We ran PET-OMat-S (machine-learned potential) on Ge3SeTe2 (space group Pmmn) (-1.2% uniaxial strain along [100]) and found that its ΔE vs. the undeformed cell is 0.577 meV atom⁻¹ and its uniaxial stress (tension positive) is -0.602 GPa.
We ran rMS-RPBEl on HfAu4 (space group I4/mmm) and found that its computed band gap Eg is 0.0 eV.
When Hf2TaCo9 (space group R-3m) (+2.25% biaxial strain in the (0001) plane) is calculated with r2SCAN, the length of lattice vector a is 4.785 Å, the unit cell dimension c is 22.85 Å, the mass density is 11.75 g cm⁻³, the mean nearest-neighbor separation is 2.426 Å, the shortest center-to-vertex distance in the Ta coordination polyhedron is 2.762 Å and the maximum distance from Ta to its first-shell neighbors is 3.131 Å.
We ran MACE-MPA-0 (machine-learned potential) on trigonal Ge4 Ni7 Pd1 (space group P-3m1) and found that its atomic volume is 12 Å^3/atom.
When cubic Ba1 O3 Tl1 (space group Pm-3m) is calculated with SCAN, the atomic volume is 16 Å^3/atom.
When orthorhombic Al1 Ta6 W5 (space group Immm) is calculated with PBEsol (remark: without LO-TO splitting), the highest phonon wavenumber at q = 0 (without LO–TO splitting) is 306 cm⁻¹.
When orthorhombic Mn1 O8 Sn2 Ta1 (space group Immm) is calculated with r²SCAN+rVV10, the maximum atom-resolved spin moment is 3.466 Bohr magnetons.
When tetragonal At2 Hg1 (space group I-42d) is calculated with PET-MAD-S 1.6 (machine-learned potential), the lowest zone-center optical phonon frequency (negative if imaginary) is 17.73 cm⁻¹.
When triclinic C₁₀H₈BF₂N₂ (space group P-1) is calculated with PET-MAD-S 1.6+D3(BJ) (machine-learned potential), the Voigt–Reuss–Hill shear modulus is 3.93 GPa, the polycrystalline Young's modulus (Hill) is 10.47 GPa and the ν_VRH is 0.332.
When tetragonal LiReO₄ (lithium perrhenate) (space group I4₁cd) is calculated with r2SCAN (remark: doubtful), the directionally averaged hole effective mass (harmonic mean) is 5.607 m_e.
When LiLa2RuO6 (space group P21/c) (+2% uniaxial strain along [100]) is calculated with TASK, the magnetic moment per atom is 0.3 μB per atom.
When trigonal Al3 Ga3 In2 Sb8 (space group P3m1) is calculated with r²SCAN+rVV10 (remark: doubtful: it includes the strain energy of another functional's geometry), the ΔEf is -0.2 eV per atom.
We ran r2SCAN on tetragonal Al3 Co1 Ru2 (space group P4/mmm) and found that its bulk modulus B0 is 211 GPa.
When Hf3PtS7Se (space group P3m1) is calculated with MACE-MPA-0+D3(BJ) (machine-learned potential), the Voigt–Reuss–Hill shear modulus is 24.41 GPa, the polycrystalline Young's modulus (Hill) is 61.22 GPa, the single-crystal elastic constant C11 is 150.2 GPa, the single-crystal elastic constant C12 is 35.87 GPa, the single-crystal elastic constant C13 is 12.69 GPa and the single-crystal elastic constant C33 is 37.65 GPa.
When CsY2TlSe4 (space group P-6m2) is calculated with WC, the atomic volume is 29 Å^3/atom.
We ran PBEsol on tetragonal As1 Ga1 N4 Sb4 (space group I-4m2) (on the lattice of In4GaN4As) (remark: doubtful) and found that its density of states within about 0.2 eV of the Fermi energy is 0.474 states/eV per atom.
We ran MACE-MPA-0 (machine-learned potential) on rhombohedral C2 Ca1 Ge1 O6 (space group R-3) and found that its Voigt–Reuss–Hill shear modulus is 27.05 GPa, its polycrystalline Young's modulus (Hill) is 72.22 GPa, its single-crystal elastic constant C11 is 138.9 GPa, its single-crystal elastic constant C12 is 65.93 GPa, its single-crystal elastic constant C13 is 51.27 GPa and its single-crystal elastic constant C33 is 78.26 GPa.
When tetragonal Al1 O8 Ta2 Y1 (space group I-4) is calculated with mBEEF, the directionally averaged hole effective mass (harmonic mean) is 1.933 m_e.
We ran r2SCAN on Ca3LaS4 (space group Cmmm) and found that its density of states within about 0.2 eV of the Fermi energy is 0.253 states/eV per atom.
When hexagonal Ca1 Cu3 Si2 (space group P6/mmm) is calculated with PBEsol (remark: without LO-TO splitting), the highest phonon wavenumber at q = 0 (without LO–TO splitting) is 356 cm⁻¹.
When hexagonal Ge1 Hf3 Si2 Zr3 (space group P-62m) is calculated with PET-OMat-S (machine-learned potential), the Voigt–Reuss–Hill shear modulus is 59.00 GPa, the polycrystalline Young's modulus (Hill) is 153.6 GPa, the single-crystal elastic constant C11 is 206.7 GPa, the single-crystal elastic constant C12 is 90.96 GPa, the single-crystal elastic constant C13 is 101.3 GPa and the single-crystal elastic constant C33 is 166.2 GPa.
When tetragonal Ga1 Ge1 Mn1 (space group P4/nmm) (spins alternating (100) planes) is calculated with PBEsol, the density of states within about 0.4 eV of the Fermi energy is 0.757 states/eV per atom, the maximum atom-resolved spin moment is 2.253 Bohr magnetons and the total energy relative to the ferromagnetically initialized calculation is 132.1 meV per Mn atom. As measured, Ga1 Ge1 Mn1 (Cu2Sb type, P4/nmm) has an ordered moment of 1.66 μB (for Mn, M(I) site).
We ran PBEsol on hexagonal Al6 Co1 Cu1 (space group P-6m2) and found that its ΔEf is -0.2 eV per atom.
We ran HSE06 on monoclinic Cu₂CdGeS₄ (copper cadmium germanium sulfide) (space group C2) and found that its mass density is 4.528 g cm⁻³ and its mean nearest-neighbor separation is 2.301 Å. Experiment gives Cu2CdGeS4 (orthorhombic, Pmn21) a density of 4.6 g/cm³ (calculated from X-ray cell).